Calculated properties

| formula | system | functional | remark | layer 2 contribution to the CBM (layers counted from the bottom) [%] | layer 3 contribution to the CBM (layers counted from the bottom) [%] |
|---|---|---|---|---|---|
| WS2-on-WS2-on-MoS2 trilayer whose layers occupy AbA, BaB and AbA sites | stacking sequence read from the bottom up, capital letters denote anions, lattice-matched by strain | HSE06 on r2SCAN+rVV10 geometries | not checked against measurements | 0.00 | 0.00 |
| 3-monolayer-thick WS2 film stacked as AbA BaB AbA | stacking order: bottom → top, anions: uppercase | HSE06 on r2SCAN+rVV10 geometries | not checked against measurements | 100 | 0.00 |
| stack of MoSe2, WSe2 and WSe2 (bottom to top) in AbA CaC BcB stacking | stacking sequence read from the bottom up, capital letters denote anions, lattice-matched by strain | r2SCAN+rVV10 | not checked against measurements | 0.00 | 0.00 |
| 3-layer stack of α-In2Se3 (fourfold side down) in AbBcA BaAcB AbBcA stacking | stacking order: bottom → top, anions: uppercase | r2SCAN+rVV10 | not checked against measurements; rough, as the gap is nearly or fully closed | 0.00 | 100 |
| stack of α-In2Se3-type Ga2Se3 (fourfold side up), α-In2Se3-type Ga2Se3 (fourfold side down) and α-In2Se3-type Ga2Se3 (fourfold side down) (bottom to top) in AcBbA BaAcB AbBcA stacking | stacking order: bottom → top, anions: uppercase | HSE06 on r2SCAN+rVV10 geometries | not checked against measurements | 48 | 2 |
| 3-layer WSe2 with mixed 3R/2H stacking (AbA BcB CbC) | stacking order: bottom → top, anions: uppercase | rev-vdW-DF2 with spin-orbit coupling | not checked against measurements | 47 | 12 |